DFT-r2SCAN predicts that kieserite (MgSO4·H2O) has a distance to the next valence band of 0.01 eV.

DFT-r2SCAN predicts that ZnBeSe2 (P-4m2) has a distance to the next valence band of 0.00 eV.

DFT-r2SCAN predicts that Pb4CdF10 (R-3m) has a distance to the next valence band of 0.00 eV.

DFT-r2SCAN predicts that K2Sn(AsO4)2 (P-3) has a distance to the next valence band of 0.00 eV.

r2SCAN+rVV10 predicts that Sr3In2P4 (C2/c) has a distance to the next valence band of 0.34 eV.

r2SCAN+rVV10 gives SrYAgSe3 (C2/m) a distance to the next valence band of 0.46 eV.

r2SCAN+rVV10 predicts that Rb2ZrAs2S6 (P-3) has a distance to the next valence band of 0.14 eV.

DFT-r2SCAN predicts that Cd4SF6 (P4_2/nmc) has a distance to the next valence band of 0.00 eV.